{"formula": "InGaZnO4 in a low-density amorphous state at 5.53 g/cm³", "case": "Ga atom (bonded to 4 O at 1.83 to 1.86 Å), defect-free, melt-quenched sample 3", "xc": "r2SCAN", "remark": "such values missed their lab check; a learned potential made the glass", "⁷¹Ga QCC (C_Q) [MHz]": 16.3, "EFG tensor asymmetry": 0.65}
{"formula": "a-Ga2O3", "case": "Ga atom (bonded to 4 O; 3.52 Å from the defect) at interstitial H (charge +1; as a hydroxyl; nearest metals Ga at 2.4 Å, Ga at 2.5 Å, Ga at 2.6 Å, Ga at 2.6 Å and Ga at 2.7 Å)", "xc": "HSE06 on r²SCAN geometries", "remark": "such values missed their lab check; a learned potential made the glass", "⁷¹Ga QCC (C_Q) [MHz]": -15.0}